compound, system, functional, remark, result
bilayer of GaSe-type Ga2SSe (Se-Ga-Ga-S from the bottom) on SnS2 in AbC AbbA stacking, "sites lettered from the bottom, anions in capitals, strained to a common lattice", rev-vdW-DF2, not checked against measurements, VBM energy with the top-side vacuum level set to zero -6.239 eV; CBM energy referenced to the top-surface vacuum level -5.607 eV
bilayer of GaSe-type GaInSe2 (Se-In-Ga-Se from the bottom) on GaSe-type GaInSe2 (Se-Ga-In-Se from the bottom) in AbbA BaaB stacking, "sites lettered from the bottom, anions in capitals", r2SCAN+rVV10, not checked against measurements, VBM relative to the vacuum level above (at 0.18 of the way from Γ to K) -5.754 eV; wavefunction weight on layer 1 from the bottom at the valence band edge Ev 50 %; wavefunction weight on layer 2 from the bottom at the valence band edge Ev 50 %; CBM energy at the Γ point referenced to the top-surface vacuum level -4.198 eV; contribution of layer 1 from the bottom to the conduction band minimum 50 %; contribution of layer 2 from the bottom to the conduction band minimum 50 %
bilayer of PtSSe (S-Pt-Se from the bottom) on HfS2 in AbC AcB stacking, "sites lettered from the bottom, anions in capitals, strained to a common lattice", rev-vdW-DF2 with spin-orbit coupling, not checked against measurements, "VBM relative to the vacuum level above (at 0.28 of the way from Γ to K) -5.504 eV; wavefunction weight on layer 1 from the bottom at the valence band edge Ev 16 %; wavefunction weight on layer 2 from the bottom at the valence band edge Ev 84 %; EC(M) − E_vac,top -4.713 eV; contribution of layer 1 from the bottom to the conduction band minimum 99 %; contribution of layer 2 from the bottom to the conduction band minimum 1 %"
α-In2Se3-type In2S3 bilayer with AcBbA BcCaB stacking and the fourfold-coordinated cations of both layers next to the interface, "at +2% biaxial strain, sites lettered from the bottom, anions in capitals", LDA, "not checked against measurements; a layer's own planes slip at some shifts, so it may keep its form only by symmetry", VBM energy with the top-side vacuum level set to zero -7.222 eV; CBM energy referenced to the top-surface vacuum level -6.384 eV
bilayer of HfSSe (S-Hf-Se from the bottom) on HfS2 in AbC BaC stacking, "sites lettered from the bottom, anions in capitals, strained to a common lattice", r2SCAN+rVV10, not checked against measurements, "valence band maximum at the Γ point with respect to the top-surface vacuum level -6.074 eV; wavefunction weight on layer 1 from the bottom at the valence band edge Ev 0.00 %; wavefunction weight on layer 2 from the bottom at the valence band edge Ev 100 %; EC(M) − E_vac,top -5.133 eV; contribution of layer 1 from the bottom to the conduction band minimum 97 %; contribution of layer 2 from the bottom to the conduction band minimum 3 %"
6-layer stack of BN in Ab Bc Ca Bc Ca Bc stacking, "sites lettered from the bottom, anions in capitals", rev-vdW-DF2, not checked against measurements, VBM energy with the top-side vacuum level set to zero -5.897 eV; CBM energy referenced to the top-surface vacuum level -1.770 eV
a bilayer of PtSSe (Se-Pt-S from the bottom) on GaS in AbbA BcA stacking, "sites lettered from the bottom, anions in capitals, strained to a common lattice", HSE06 on r2SCAN+rVV10 geometries, not checked against measurements, "VBM energy at 0.04 of the Γ→M path referenced to the vacuum level above -6.920 eV; wavefunction weight on layer 1 from the bottom at the valence band edge Ev 0.00 %; wavefunction weight on layer 2 from the bottom at the valence band edge Ev 100 %; conduction-band minimum E_CBM at fractional position 0.46 along Γ→M, with the vacuum level above set to zero -4.634 eV; contribution of layer 1 from the bottom to the conduction band minimum 3 %; contribution of layer 2 from the bottom to the conduction band minimum 97 %"
bilayer of H-WSTe (S-W-Te from the bottom) on H-WSTe (Te-W-S from the bottom) in AbA CbC stacking, "sites lettered from the bottom, anions in capitals", r2SCAN+rVV10, not checked against measurements, valence band maximum at the Γ point with respect to the top-surface vacuum level -3.724 eV; wavefunction weight on layer 1 from the bottom at the valence band edge Ev 50 %; wavefunction weight on layer 2 from the bottom at the valence band edge Ev 50 %; vacuum-aligned CBM at fractional position 0.56 along Γ→K (top-side vacuum reference) -3.138 eV; contribution of layer 1 from the bottom to the conduction band minimum 50 %; contribution of layer 2 from the bottom to the conduction band minimum 50 %
"1L Al2S2Se (α-In2Se3 prototype, bottom→top S-Al-S-Al-Se)", "relaxed from a polar start, fourfold metal below and sixfold above", LDA, not checked against measurements, VBM energy with the top-side vacuum level set to zero -6.361 eV; CBM energy referenced to the top-surface vacuum level -5.419 eV
bilayer of PtSSe (Se-Pt-S from the bottom) on PtS2 in AbC BaC stacking, "sites lettered from the bottom, anions in capitals, strained to a common lattice", rev-vdW-DF2, not checked against measurements, VBM energy with the top-side vacuum level set to zero -6.389 eV; CBM energy referenced to the top-surface vacuum level -5.495 eV
bilayer of WSiGeN4 (N-Si-N-W-N-Ge-N from the bottom) in AbBcBbA BcCaCcB stacking, "sites lettered from the bottom, anions in capitals", rev-vdW-DF2 with spin-orbit coupling, not checked against measurements, "VBM relative to the vacuum level above (at 0.03 of the way from Γ to K) -5.726 eV; wavefunction weight on layer 1 from the bottom at the valence band edge Ev 3 %; wavefunction weight on layer 2 from the bottom at the valence band edge Ev 97 %; EC(K) − E_vac,top -4.490 eV; contribution of layer 1 from the bottom to the conduction band minimum 100 %; contribution of layer 2 from the bottom to the conduction band minimum 0.00 %"
bilayer of GaSe-type GaInS2 (S-In-Ga-S from the bottom) on GaSe-type GaInS2 (S-Ga-In-S from the bottom) in AbbA BaaB stacking, "sites lettered from the bottom, anions in capitals", r2SCAN+rVV10, not checked against measurements, VBM relative to the vacuum level above (at 0.21 of the way from Γ to K) -6.135 eV; wavefunction weight on layer 1 from the bottom at the valence band edge Ev 50 %; wavefunction weight on layer 2 from the bottom at the valence band edge Ev 50 %; CBM energy at the Γ point referenced to the top-surface vacuum level -4.119 eV; contribution of layer 1 from the bottom to the conduction band minimum 50 %; contribution of layer 2 from the bottom to the conduction band minimum 50 %
bilayer of GaSe-type Ga2SSe (S-Ga-Ga-Se from the bottom) on H-MoTe2 in AbA BaaB stacking, "sites lettered from the bottom, anions in capitals, strained to a common lattice", r2SCAN+rVV10, not checked against measurements, "energy of the valence band top at K measured from the vacuum level above -4.926 eV; wavefunction weight on layer 1 from the bottom at the valence band edge Ev 100 %; wavefunction weight on layer 2 from the bottom at the valence band edge Ev 0.00 %; EC(K) − E_vac,top -3.881 eV; contribution of layer 1 from the bottom to the conduction band minimum 100 %; contribution of layer 2 from the bottom to the conduction band minimum 0.00 %"
α-In2Se3-type monolayer of Ga2S2Se (S-Ga-Se-Ga-S from the bottom), "relaxed from a polar start, fourfold metal below and sixfold above", HSE06 on r2SCAN+rVV10 geometries, not checked against measurements, VBM energy at 0.16 of the Γ→M path referenced to the vacuum level above -6.799 eV; CBM energy at the Γ point referenced to the top-surface vacuum level -4.944 eV